compound & system & method & remark & result \\
\hline
amorphous GeSe2 & one HF molecule, at one cell's bottleneck, in a ring of 13 Ge and 13 Se atoms, centred 2.9 Å from the nearest atom of the undisturbed glass, closest contact H to Se 2.40 Å & r²SCAN+rVV10 & not checked against measurements; a learned potential made the glass & permeation activation energy E$_P$ (maximum along the most favorable pathway through the glass, measured from the free gas) -0.19 eV; E$_a$ for diffusion (highest transition state on the easiest route through the glass vs. the most stable site) 0.43 eV; zero-point vibrational energy correction to the permeation barrier height 0.02 eV \\
amorphous Y2O3 & one N2 molecule, at one cell's bottleneck, in a ring of 4 Y and 4 O atoms, centred 1.6 Å from the nearest atom of the undisturbed glass, closest contact N to O 2.19 Å & PBE0-D3(BJ) on r²SCAN+rVV10 geometries & not checked against measurements; a learned potential made the glass; bonds of the glass change; the gas is partly an ion, which semilocal DFT favours; a lower path may be missing & permeation activation energy E$_P$ (maximum along the most favorable pathway through the glass, measured from the free gas) 3.44 eV; E$_a$ for diffusion (highest transition state on the easiest route through the glass vs. the most stable site) 2.40 eV \\
TiSi$_2$O$_6$ in the amorphous state & one CO2 molecule, at one cell's bottleneck, in a ring of 1 Ti, 7 Si and 8 O atoms, centred 1.98 Å from the nearest atom of the undisturbed glass, closest contact C to O 2.42 Å & r²SCAN on r²SCAN+rVV10 geometries & not checked against measurements; a learned potential made the glass; for the intact gas, which may also react with the glass & permeation activation energy E$_P$ (maximum along the most favorable pathway through the glass, measured from the free gas) 1.34 eV; E$_a$ for diffusion (highest transition state on the easiest route through the glass vs. the most stable site) 1.46 eV \\
amorphous Y2Si2O7 & one H2O molecule, at one cell's bottleneck, in a ring of 3 Y, 3 Si and 6 O atoms, centred 1.95 Å from the nearest atom of the undisturbed glass, closest contact H to O 1.47 Å & r²SCAN+rVV10 & not checked against measurements; a learned potential made the glass; for the intact gas, which may also react with the glass; a lower path may be missing & permeation activation energy E$_P$ (maximum along the most favorable pathway through the glass, measured from the free gas) 0.88 eV; E$_a$ for diffusion (highest transition state on the easiest route through the glass vs. the most stable site) 2.30 eV; zero-point vibrational energy correction to the permeation barrier height 0.11 eV \\